Simulation summary

orthorhombic TiW2C2 in Immm / SevenNet-0 (machine-learned potential) / bulk modulus B0: 255 GPa